Co on the Cr site (CoCr) in Al₂CrGa [I4/mmm] (on 1 of 8 sublattice sites) was studied in r²SCAN, where its lattice constant a equals 3.793 Å, its lattice constant c equals 8.050 Å, its mean distance from the doped site to its 12 nearest neighbours equals 2.725 Å and its change in volume per atom equals -1.020 %.